Simulation summary

rhombohedral Fe2Pd4GaSb (space group R-3m, rhombohedral) by r2SCAN => formation enthalpy -0.3 eV per atom
Ba2ZnF6 (space group Fm-3m) by HSE06 => formation enthalpy -3.4 eV per atom
cubic CsCu2As (space group Fd-3m, cubic) by HSEsol => formation enthalpy -0.1 eV per atom
MnAsO4 (space group C2/c) by r2SCAN+U => formation enthalpy -1.6 eV per atom
clinopyroxene-type LiVO3 by r2SCAN => formation enthalpy -2.5 eV per atom
Cu2AlBS4 (space group Pc) by r2SCAN => formation enthalpy -0.7 eV per atom
tetragonal Sr3FeMoO7 (space group I4mm, tetragonal) by r2SCAN => formation enthalpy -2.6 eV per atom
rhombohedral Ba2ZrTeO6 (space group R-3, rhombohedral) by r2SCAN => formation enthalpy -2.7 eV per atom